DFT results

ScMoV4 (F-43m) / DFT-PBEsol / electronic DOS in a window of about ±0.2 eV centered on the Fermi energy 1.847 states/eV per atom / VRH shear modulus G 10.99 GPa / E_VRH 32.28 GPa / C11 177.4 GPa / C12 165.9 GPa / C44 16.99 GPa
monoclinic AlGaIn3P5 (Cm) / DFT-PBEsol / directionally averaged hole effective mass (harmonic mean) 0.203 m0 / VRH shear modulus G 37.88 GPa / E_VRH 97.00 GPa / ν_VRH 0.280 / theoretical Vickers hardness (Hv, empirical model) 5.721 GPa
monoclinic GaAgBr4 (C2) / DFT-r2SCAN / largest normal-mode wavenumber at the simulation cell's Brillouin-zone center 276.7 1/cm
monoclinic Al2Si2O7 (C2/m) / SevenNet-l3i5 (machine-learned potential) / VRH shear modulus G 66.53 GPa / E_VRH 178.3 GPa / largest normal-mode wavenumber at the simulation cell's Brillouin-zone center 1225 1/cm / ν_VRH 0.340 / longitudinal sound velocity vl (polycrystalline) 9.068 km/s / polycrystalline transverse sound velocity 4.464 km/s
tetragonal SnPb2GeP4 (I-4) / PET-MAD-S 1.6 (machine-learned potential) / formation enthalpy 0.1 eV atom⁻¹
hexagonal NbKSe2 (P63/mmc), on the lattice of KNbS2 / DD-r2SCANH / calculated band gap Eg 1.5 eV
rhombohedral Au3Sr (R-3m) / DFT-PBEsol / electrical resistivity at 300 K 27 micro-ohm cm
monoclinic Au2MgF8 (C2/m), -4.5% biaxial strain in the (001) plane / rVV10 / calculated lowest direct bandgap 1.725 eV